Calculations on a Zn atom (neighbours O at 1.96, 1.98 and 2.03 Å; H at 1.73 Å; nearest metal Ga at 2.75 Å; 1.73 Å from the defect) at interstitial H (charge -1; as H on metal; nearest metals Zn at 1.7 Å, In at 2.0 Å, In at 2.8 Å, Zn at 3.1 Å and Ga at 3.4 Å) in In-Ga-Zn oxide (amorphous, 1:1:2 metal atomic ratio) with DFT-r2SCAN (remark: such values missed their lab check; a learned potential made the glass; usually not the lowest form at this charge) yield a quadrupole coupling C_Q of ⁶⁷Zn of -12.8 MHz and a field-gradient asymmetry η of 0.49.
Calculations on a hafnium vacancy neighboring hydrogen in an interstitial position (V_Hf–H_i) in monoclinic HfO2 [P2_1/c] (spin-polarized, total moment 0 μB at charge state +1 and 1 μB at charge state 0, not the lowest-energy structure but a metastable one at charge state 0) with HSE06 + one-dimensional multiphonon theory (remark: a lower electronic state was found; the carrier changes its orbital on the way; one vibration describes it poorly; the host also self-traps holes; near or past the s-wave limit, so it only shows fast capture; such values missed their lab check badly, and real capture can be far faster) yield a direct multiphonon capture cross-section at 450 K (hole capture at charge 0) of 5.5e-15 cm².
Calculations on a supported Ag_3 cluster on Mo(110) with a half-monolayer (2×1) adlayer of O in 3-fold hollows (no chemical reaction with the support) with DFT-PBEsol (remark: the same calculation in r2SCAN+rVV10 missed its lab check) yield an energy of the heaped or upright form less the flat-lying form of 0.66 eV.
With LAK on r2SCAN geometries, we obtain for an O atom (bonded to 1 In and 2 Ga; 3.89 Å from the defect) at an O vacancy holding one H (charge -1; as H on metal; the missing O was bonded to 1 In, 2 Ga and 1 Zn; nearest metals Ga at 1.5 Å, Zn at 1.7 Å, In at 2.4 Å, Ga at 2.5 Å and Ga at 2.9 Å) in non-crystalline InGaZnO4 (remark: such values missed their lab check; a learned potential made the glass; it may ionize in a larger cell; metals trap two of the electrons, and in HSE06 such forms are almost never as stable as charge +1) a quadrupole coupling C_Q of ¹⁷O of 5.43 MHz.